Computed values

monoclinic ordered CdGeAs0.5P1.5 [#5], uniaxially strained by +2% along [100] | r2SCAN | computed band gap: 0.90 eV
hexagonal Hf2PbN [#194] | HSE06 | computed band gap: 0.00 eV
hexagonal ZnSe [#194] | HSE06 (remark: doubtful) | computed band gap: 0.46 eV; vs observed: ZnSe (phase not stated): band gap = 2.8 eV (77 K)
monoclinic Hg2Zn4TeSSe4 [#5], under +3.6% shear between [100] and [010] | r2SCAN+SOC | computed band gap: 0.64 eV
rock-salt CaO [#225] | LDA | computed band gap: 3.45 eV; vs observed: band gap = 6.9 eV (rocksalt)
tetragonal Al2S2Te [#109], fixed Ga2S2Te cell | HSE06 | computed band gap: 3.57 eV
trigonal ordered Cd0.75Mg0.25S0.25Te0.75 [#156] | PBEsol | computed band gap: 0.52 eV
monoclinic NiPSe3 [#12], biaxially strained by +3.6% in the (001) plane, cell otherwise fixed | rVV10 (remark: not the ground state) | computed band gap: 0.00 eV; vs observed: unstrained NiPSe3 (C2/m): optical gap = 1.2 eV